{"formula": "α-cristobalite SiO2(101) with 4.9 single silanols per nm²", "case": "butanethiol adsorbed, 1.63 nm² cell", "xc": "r2SCAN+rVV10", "shortest distance from the molecule's S to the surface's H [Å]": 2.18, "shortest distance from the molecule's H to the surface's O [Å]": 2.29, "net Bader charge of the adsorbed molecule [e]": 0.07}
{"formula": "GaN(0001) with θ(OH) = 0.75 and θ(H₂O) = 0.25 per top-layer Ga atom", "case": "butanethiol adsorbed, surface cell area 1.05 nm²", "xc": "r2SCAN+rVV10", "remark": "the polar slab has an unscreened field; the slab has a lower form", "shortest distance from the molecule's S to the surface's H [Å]": 2.25, "shortest distance from the molecule's H to the surface's O [Å]": 2.01, "net Bader charge of the adsorbed molecule [e]": 0.03}